Computed values

r2SCAN run on TiAl₂Si(001) surface in Pmma, #51 finished: E_surf = 0.95 J/m²
r2SCAN run on Sc₄As₃Se in P-3m1, #164 finished: ΔEf = -1.64 eV/atom
r2SCAN+rVV10 run on Ti₆PdZn in F4₁32, #210 (remark: the magnetic order is undecided) finished: magnetization M = 0.00 μB per atom
r2SCAN+rVV10 run on NaLi₄Cu₅Te₅ in I-4, #82 finished: magnetization M = 0.00 μB per atom
r2SCAN run on NiIr₃O₆ in P2/m, #10 finished: ΔEf = -0.80 eV/atom
r2SCAN run on HoPaO4 in P42/mmc finished: volume per atom = 12.7 Å³ per atom
HSE06 run on NaGdSi2N4 in Pca21 finished: volume per atom = 11.8 Å³ per atom
r2SCAN run on SiB₃O₆ in Pa-3, #205 finished: volume per atom = 15.1 Å³ per atom